First-principles data

OH-terminated amorphous SiO2 (4.1 OH nm⁻²), band of the Si-O stretch of OH bonded to Ru and Si (mixed with the Si-O stretch of OH bonded to Si; one mode per cell) at the reacting site before the step O-H* + O-Ru(C5H5)* → (O)2Ru* + CpH (earlier: RuCp2 binds at O-H and loses Cp as CpH), cell area 1.5 nm²
functional: DFT (PBEsol)
remark: not checked against measurements; one small patch, and a learned potential made the glass
integrated IR absorption intensity per cell, polarised along the surface normal: 13 km/mol